r2SCAN gives Gd2Co2Al in Immm a bulk elastic modulus of 79 GPa.

r2SCAN gives InAg₂Sr₂ in C2/c, no. 15 a bulk elastic modulus of 40 GPa.

r2SCAN+rVV10 gives AlCo₃Sc₂ in R3̄m, no. 166 a bulk elastic modulus of 125 GPa.

r2SCAN+rVV10 gives Ga₂Sr₃ in C2/c, no. 15 a bulk elastic modulus of 29 GPa.

r2SCAN gives In₂Au₂Ba in Pnma, no. 62 a bulk elastic modulus of 59 GPa.

r2SCAN+rVV10 gives InZr₈ in Cmcm, no. 63 a bulk elastic modulus of 98 GPa.

r2SCAN+rVV10 gives Pr4PdHg in F-43m a bulk elastic modulus of 54 GPa.

r2SCAN+rVV10 gives Bi₃Ca₂Ba₂ in C2/m, no. 12 a bulk elastic modulus of 28 GPa.

r2SCAN+rVV10 predicts that Ba₅Nb₂O₁₁ in C2/c, no. 15 has a bulk elastic modulus of 88 GPa.

r2SCAN predicts that FeNbP in Pnma, no. 62 has a bulk elastic modulus of 265 GPa.

r2SCAN+rVV10 gives ThHS in I4/mmm, no. 139 a bulk elastic modulus of 101 GPa.

r2SCAN+rVV10 gives 1T-RhTe₂ in P3̄m1, no. 164 a bulk elastic modulus of 59 GPa.

r2SCAN predicts that Ga₂Gd in P6/mmm, no. 191 has a bulk elastic modulus of 80 GPa.

r2SCAN gives TaCu₂RbSe₄ in Ama2, no. 40 a bulk elastic modulus of 22 GPa.

r2SCAN gives RuLa₁₆O₁₆Se₃S₈ in Cm, no. 8 a bulk elastic modulus of 67 GPa.

r2SCAN predicts that MnCu₄Te₄ in C2/m, no. 12 has a bulk elastic modulus of 48 GPa.

r2SCAN+rVV10 predicts that ZnHo₂Sb₄ in P4̄m2, no. 115 has a bulk elastic modulus of 68 GPa.

r2SCAN gives Al₃CuLi₄O₈ in R3̄m, no. 166 a bulk elastic modulus of 150 GPa.

r2SCAN predicts that Sc3SiTe2 in P-3m1 has a bulk elastic modulus of 68 GPa.

r2SCAN gives InSrP in Pnma, no. 62 a bulk elastic modulus of 46 GPa.

r2SCAN gives Co₅Fe₄ in I4/mmm, no. 139 a bulk elastic modulus of 201 GPa.

r2SCAN+rVV10 gives BeCdSe₂ in I4̄2d, no. 122 a bulk elastic modulus of 66 GPa.

r2SCAN gives Fe₅Ge₂B in I4/mcm, no. 140 a bulk elastic modulus of 137 GPa.

r2SCAN+rVV10 predicts that Sn₁₆In₃₁VSe₁₆ in P2, no. 3 has a bulk elastic modulus of 43 GPa.

r2SCAN predicts that Al₂Rb₂Sb₂O₇ in P3̄m1, no. 164 has a bulk elastic modulus of 51 GPa.

r2SCAN+U predicts that CoCN₂ in P6₃/mmc, no. 194 has a bulk elastic modulus of 122 GPa.

r2SCAN gives CuNb₂Si₂ in Immm, no. 71 a bulk elastic modulus of 198 GPa.

r2SCAN predicts that MgCoAl2 in Cmcm has a bulk elastic modulus of 86 GPa.

r2SCAN+rVV10 gives Ge₂SiSe₆ in I4̄2d, no. 122 a bulk elastic modulus of 24 GPa.

r2SCAN gives SrCaMgTeO6 in Pc a bulk elastic modulus of 135 GPa.

r2SCAN+rVV10 gives Al₁₆Pd₇Zr₆ in Fm3̄m, no. 225 a bulk elastic modulus of 144 GPa.

r2SCAN predicts that Sc₃S₄ in P6₃/m, no. 176 has a bulk elastic modulus of 60 GPa.